Computed values

compound; symmetry; system; functional; remark; full width at half maximum of the emission band at 300 K for electron capture at charge 0 [eV]
Tb3ONSe2; C2/m; magnesium dopant on a terbium site (MgTb), site 4i at 0.19 0 0.68; r²SCAN with HSE06 band edges; further charges may be stable; 0.42